First-principles data

Formula & System & Theory & Remark & Thermochemical onset at 0 K [eV] \\
\hline
dissociative attachment of a free electron to HfO(OH) (gas phase, products Hf(OH)⁻ and O) & - & PBE0-D3(BJ)//ωB97X-D3(BJ) & not checked against measurements & 7.31 \\
gas-phase dissociative electron attachment e⁻ + SnCl3(NHMe) → SnCl2(NHMe)⁻ + Cl & - & PBE0-D3(BJ)//ωB97X-D3(BJ) & not checked against measurements & 0.25 \\
gas-phase ion-pair dissociation e⁻ + GaCl$_{2}$(OH$_{2}$) → GaCl(OH$_{2}$)⁺ + Cl⁻ + e⁻ & - & r2SCAN-D4//ωB97X-D3(BJ) & not checked against measurements & 7.48 \\
gas-phase electron-impact dissociative ionization e + SO(OH)$_{2}$ → SO$_{2}$(OH)⁺ + H + 2e & parent molecule: sulfurous acid & r2SCAN-D4//ωB97X-D3(BJ) & not checked against measurements & 13.02 \\